Calculated properties

Q: What does HSE06 give for a (10-10) film of La6In2Sb (about 8 Å thick (on the ordered crystal's own axes), with Al for the outermost In)?
A: The average DOS within approximately ±0.2 eV of the Fermi level is 1.237 states/eV per atom.